Simulation summary

With PET-OMat-S (machine-learned potential), we obtain for bismuth antimonide [R3m] a relative energy E<sub>rel</sub> (reference: P4/mmm structure) of -62.17 meV atom⁻¹.
With MACE-MPA-0 (machine-learned potential), we obtain for BaPd<sub>2</sub>P<sub>2</sub> [I4/mmm] (C2/m symmetry prior to optimization) a relative energy E<sub>rel</sub> (reference: P4/mmm structure) of 43.76 meV atom⁻¹.
Calculations on indium arsenide [Cmcm] with SCAN (remark: doubtful: it includes the strain energy of another functional's geometry) yield a relative energy E<sub>rel</sub> (reference: P4/mmm structure) of -216.5 meV atom⁻¹.
Calculations on sodium bismuth sulfide [R-3m] with PBE yield a relative energy E<sub>rel</sub> (reference: P4/mmm structure) of -100.2 meV atom⁻¹.
With PBE, we obtain for ordered SnZr<sub>0.5</sub>Ti<sub>0.5</sub>O<sub>3</sub> [P4mm] (remark: doubtful: it includes the strain energy of another functional's geometry) a relative energy E<sub>rel</sub> (reference: P4/mmm structure) of -110.2 meV atom⁻¹.
With PBE+D3(BJ), we obtain for CuIn [Pm-3m] (remark: doubtful: it includes the strain energy of another functional's geometry) a relative energy E<sub>rel</sub> (reference: P4/mmm structure) of 7.48 meV atom⁻¹.
With PBE+U, we obtain for sodium lanthanum titanate [Fm-3m] (remark: doubtful: it includes the strain energy of another functional's geometry) a relative energy E<sub>rel</sub> (reference: P4/mmm structure) of 38.34 meV atom⁻¹.
Calculations on ordered Hf<sub>0.5</sub>Ti<sub>0.5</sub>O<sub>2</sub> [P2<sub>1</sub>/c] with r²SCAN+D3(BJ)-ATM yield a relative energy E<sub>rel</sub> (reference: P4/mmm structure) of -163.3 meV atom⁻¹.
Calculations on Sr2ZrTiO6 [I4/m] with SevenNet-0 (machine-learned potential) yield a relative energy E<sub>rel</sub> (reference: P4/mmm structure) of -35.03 meV atom⁻¹.
With MACE-MPA-0 (machine-learned potential), we obtain for ordered Hf<sub>0.5</sub>Zr<sub>0.5</sub>O<sub>2</sub> [Cmmm] a relative energy E<sub>rel</sub> (reference: P4/mmm structure) of -40.31 meV atom⁻¹.
With MACE-MPA-0 (machine-learned potential), we obtain for copper(II) chloride [P-3m1] (remark: doubtful: it includes the strain energy of another functional's geometry) a relative energy E<sub>rel</sub> (reference: P4/mmm structure) of -81.92 meV atom⁻¹.
Calculations on Ba2ZrTiO6 [P4/mmm] (started as Pmm2) with r²SCAN yield a relative energy E<sub>rel</sub> (reference: P4/mmm structure) of 0.00 meV atom⁻¹.
Calculations on RuPd [R-3m] with LDA (remark: doubtful: it includes the strain energy of another functional's geometry) yield a relative energy E<sub>rel</sub> (reference: P4/mmm structure) of -47.00 meV atom⁻¹.
Calculations on Pb2ZrTiO6 [P4mm] with PBE yield a relative energy E<sub>rel</sub> (reference: P4/mmm structure) of -47.45 meV atom⁻¹.
Calculations on Mg3ZnO4 [R-3m] with r²SCAN+D4 yield a relative energy E<sub>rel</sub> (reference: P4/mmm structure) of 1.30 meV atom⁻¹.
With WC, we obtain for beta′-AgZn [Pm-3m] (remark: doubtful: it includes the strain energy of another functional's geometry) a relative energy E<sub>rel</sub> (reference: P4/mmm structure) of 0.26 meV atom⁻¹.
Calculations on Sr<sub>2</sub>SnTiO<sub>6</sub> [I4/m] with r²SCAN yield a relative energy E<sub>rel</sub> (reference: P4/mmm structure) of -17.48 meV atom⁻¹.
With LDA, we obtain for ordered Mg<sub>0.5</sub>Zn<sub>0.5</sub>O [P3m1] a relative energy E<sub>rel</sub> (reference: P4/mmm structure) of 21.91 meV atom⁻¹.
With PBEsol, we obtain for CaPbHf2O6 [P4mm] a relative energy E<sub>rel</sub> (reference: P4/mmm structure) of -30.82 meV atom⁻¹.
With rigid-ion Morse (force field), we obtain for Ba2SnTiO6 [P4/mmm] (started as Pmm2) a relative energy E<sub>rel</sub> (reference: P4/mmm structure) of 0.00 meV atom⁻¹.
With PBEsol, we obtain for zinc-blende indium antimonide [F-43m] a relative energy E<sub>rel</sub> (reference: P4/mmm structure) of -150.0 meV atom⁻¹.
With SevenNet-l3i5 (machine-learned potential), we obtain for ordered Ba<sub>0.5</sub>Ca<sub>0.5</sub>ZrO<sub>3</sub> [Imm2] a relative energy E<sub>rel</sub> (reference: P4/mmm structure) of -56.15 meV atom⁻¹.
With PBEsol+U, we obtain for ordered PbHf<sub>0.5</sub>Ti<sub>0.5</sub>O<sub>3</sub> [R3m] (remark: doubtful: it includes the strain energy of another functional's geometry) a relative energy E<sub>rel</sub> (reference: P4/mmm structure) of -25.67 meV atom⁻¹.
With r²SCAN, we obtain for PtMn [R-3m] (remark: not the ground state) a relative energy E<sub>rel</sub> (reference: P4/mmm structure) of 258.5 meV atom⁻¹, a ν (Hill average) of 0.346, a polycrystalline longitudinal sound velocity of 4.231 km s⁻¹, a polycrystalline transverse sound velocity of 2.055 km s⁻¹ and a θ<sub>D</sub> from the mean sound velocity of 277.9 K.
Calculations on AuIn [Pm-3m] with PET-OMat-S (machine-learned potential) yield a relative energy E<sub>rel</sub> (reference: P4/mmm structure) of 1.93 meV atom⁻¹.
Calculations on NiPt [Pm-3m] with MACE-MPA-0 (machine-learned potential) yield a relative energy E<sub>rel</sub> (reference: P4/mmm structure) of 86.90 meV atom⁻¹.
With PBEsol, we obtain for NaBiTe<sub>2</sub> [R-3m] a relative energy E<sub>rel</sub> (reference: P4/mmm structure) of -116.5 meV atom⁻¹.
Calculations on ordered CaZr<sub>0.5</sub>Ti<sub>0.5</sub>O<sub>3</sub> [R3m] with SevenNet-0 (machine-learned potential) yield a relative energy E<sub>rel</sub> (reference: P4/mmm structure) of -43.13 meV atom⁻¹.
Calculations on NiCu [Cmmm] with MEAM (force field) yield a relative energy E<sub>rel</sub> (reference: P4/mmm structure) of 84.78 meV atom⁻¹.
With SevenNet-0 (machine-learned potential), we obtain for SmLa [Pm-3m] a relative energy E<sub>rel</sub> (reference: P4/mmm structure) of 42.26 meV atom⁻¹.
With MACE-MPA-0 (machine-learned potential), we obtain for Pb2SnTiO6 [P4mm] a relative energy E<sub>rel</sub> (reference: P4/mmm structure) of -25.31 meV atom⁻¹.
With r²SCAN+rVV10, we obtain for KLaSn<sub>2</sub>O<sub>6</sub> [Fm-3m] (remark: doubtful: it includes the strain energy of another functional's geometry) a relative energy E<sub>rel</sub> (reference: P4/mmm structure) of 87.05 meV atom⁻¹.